Formula; Case; Theory; Remark; C_Q (e²qQ/h) of ¹⁷O [MHz]
amorphous InGaZnO4 of low density (5.53 g/cm³); "O atom (bonded to 2 In and 1 Ga; 2.13 Å from the defect) at interstitial H (charge +1; as a hydroxyl; nearest metals In at 2.6 Å, In at 2.6 Å, In at 2.7 Å, Ga at 2.8 Å and Ga at 2.8 Å)"; LAK on r2SCAN geometries; "such values missed their lab check; a learned potential made the glass; includes a lasting rearrangement of the glass"; 5.07